Calculated properties

MnTiO4 (Cccm); r²SCAN+U shifted to the HSE06 gap; refractive index at 589 nm (along a): 2.41; refractive index at 589 nm (along b): 2.47; refractive index at 589 nm (along c): 2.60
NaBiSi2O6 (C2/c); r²SCAN shifted to the HSE06 gap + SOC; refractive index at 589 nm (at 32° from a): 1.81; refractive index at 589 nm (along b): 1.82; refractive index at 589 nm (at 46° from c): 1.93
TlVBr2F (P4/mmm); r²SCAN+U+rVV10 shifted to the HSE06 gap; refractive index at 589 nm (across c): 2.20; refractive index at 589 nm (along c): 2.12
Rb2NpSbTe4 (P2/m); r²SCAN+rVV10 shifted to the HSE06 gap; refractive index at 589 nm (nearly perpendicular to the ab plane): 3.03; refractive index at 589 nm (at 5° from a): 3.68; refractive index at 589 nm (along b): 3.72
Nd2Si2O7 (neodymium disilicate) (P2_1/c); r²SCAN shifted to the HSE06 gap; refractive index at 589 nm (along b): 1.82; refractive index at 589 nm (at 28° from a): 1.83; refractive index at 589 nm (at 46° from c): 1.85
Ag2HfF8 (P-3m1); r²SCAN shifted to the HSE06 gap; refractive index at 589 nm (across c): 1.67; refractive index at 589 nm (along c): 3.78
AcBeGeH (P3m1); r²SCAN shifted to the HSE06 gap; refractive index at 589 nm (across c): 5.28; refractive index at 589 nm (along c): 4.07
Cs2NbSeS2 (C2/m); r²SCAN+rVV10 shifted to the HSE06 gap; refractive index at 589 nm (along b): 2.11; refractive index at 589 nm (at 3° from a): 2.29; refractive index at 589 nm (nearly perpendicular to the ab plane): 2.49
Li3ZrV2Se6 (C2/m); r²SCAN shifted to the HSE06 gap; refractive index at 589 nm (at 14° from c): 2.81; refractive index at 589 nm (at 11° from b): 2.84; refractive index at 589 nm (at 10° from a): 3.35
CsIn2MoF8 (P-1); r²SCAN+U shifted to the HSE06 gap; refractive index at 589 nm (at 41° from a): 1.57; refractive index at 589 nm (at 51° from b): 1.59; refractive index at 589 nm (at 28° from c): 1.71
SnN2I2 (C2/m); r²SCAN+rVV10 shifted to the HSE06 gap; refractive index at 589 nm (along c): 2.37; refractive index at 589 nm (along b): 2.52; refractive index at 589 nm (along a): 2.55
LaCuSnS3 (P2_1/m); r²SCAN shifted to the HSE06 gap; refractive index at 589 nm (at 28° from c): 3.04; refractive index at 589 nm (along b): 3.14; refractive index at 589 nm (at 24° from a): 3.16
Co3NbO8 (P1); r²SCAN+U shifted to the HSE06 gap; refractive index at 589 nm (at 16° from c): 2.87; refractive index at 589 nm (at 27° from b): 3.11; refractive index at 589 nm (at 58° from a): 3.23
CuBeAsO4 (I-4); r²SCAN shifted to the HSE06 gap; refractive index at 589 nm (across c): 1.93; refractive index at 589 nm (along c): 1.83
La3BiO4Br4 (Pmm2); r²SCAN+rVV10 shifted to the HSE06 gap; refractive index at 589 nm (along a): 2.23; refractive index at 589 nm (along b): 2.23; refractive index at 589 nm (along c): 2.16
C6H22CuN4O8 (P-1); r²SCAN+rVV10 shifted to the HSE06 gap; refractive index at 589 nm (at 32° from b): 1.52; refractive index at 589 nm (at 35° from a): 1.60; refractive index at 589 nm (at 17° from c): 1.63
RbRe3Br10 (C2/m); r²SCAN+rVV10 shifted to the HSE06 gap; refractive index at 589 nm (at 26° from c): 2.44; refractive index at 589 nm (along b): 2.86; refractive index at 589 nm (at 28° from a): 2.87
LaMgMnSnO6 (Pc); r²SCAN+U shifted to the HSE06 gap; refractive index at 589 nm (at 56° from c): 2.00; refractive index at 589 nm (along b): 2.14; refractive index at 589 nm (at 24° from a): 2.15
MnV2Se4 (C2/m); r²SCAN shifted to the HSE06 gap; refractive index at 589 nm (along b): 3.05; refractive index at 589 nm (at 11° from a): 3.46; refractive index at 589 nm (at 37° from c): 4.08
C13H21NO2S2 (P21); r²SCAN+rVV10 shifted to the HSE06 gap; refractive index at 589 nm (along b): 1.66; refractive index at 589 nm (at 7° from a): 1.73; refractive index at 589 nm (nearly perpendicular to the ab plane): 1.78
IrSbS (Pca21); r²SCAN shifted to the HSE06 gap; refractive index at 589 nm (along a): 4.16; refractive index at 589 nm (along b): 4.18; refractive index at 589 nm (along c): 4.16
C20H25NO5 (P1); r²SCAN+rVV10 shifted to the HSE06 gap; refractive index at 589 nm (at 25° from a): 1.60; refractive index at 589 nm (at 45° from c): 1.75; refractive index at 589 nm (at 32° from b): 1.77
Na3H2F (P-3m1); r²SCAN shifted to the HSE06 gap; refractive index at 589 nm (across c): 1.58; refractive index at 589 nm (along c): 1.56
Y4Bi2S9 (P-3c1); r²SCAN+rVV10 shifted to the HSE06 gap; refractive index at 589 nm (across c): 2.96; refractive index at 589 nm (along c): 2.91
Sr2AgCl6 (P2_1/c); r²SCAN+rVV10 shifted to the HSE06 gap; refractive index at 589 nm (along b): 1.88; refractive index at 589 nm (at 52° from a): 2.14; refractive index at 589 nm (at 17° from c): 2.21
Li3VF6 (lithium hexafluorovanadate(III)) (Pna2_1); r²SCAN+U shifted to the HSE06 gap; refractive index at 589 nm (along a): 1.45; refractive index at 589 nm (along b): 1.47; refractive index at 589 nm (along c): 1.48
RbCdClF2 (P4mm); r²SCAN shifted to the HSE06 gap; refractive index at 589 nm (across c): 1.55; refractive index at 589 nm (along c): 1.61
Mg3Ti2O7 (Cmc21); r²SCAN shifted to the HSE06 gap; refractive index at 589 nm (along a): 2.15; refractive index at 589 nm (along b): 2.15; refractive index at 589 nm (along c): 2.13
Rb4HI2Cl (P2/m); r²SCAN+rVV10 shifted to the HSE06 gap; refractive index at 589 nm (along a): 1.68; refractive index at 589 nm (along b): 1.69; refractive index at 589 nm (perpendicular to the ab plane): 1.70
K2CuMnCl6 (I4/mmm); r²SCAN+U shifted to the HSE06 gap; refractive index at 589 nm (across c): 3.00; refractive index at 589 nm (along c): 2.63
RbCaRuCl6 (P312); r²SCAN+rVV10 shifted to the HSE06 gap; refractive index at 589 nm (across c): 1.80; refractive index at 589 nm (along c): 1.75
RuOsTe4 (P2/m); r²SCAN shifted to the HSE06 gap; refractive index at 589 nm (along b): 4.47; refractive index at 589 nm (at 19° from c): 4.70; refractive index at 589 nm (at 19° from a): 5.41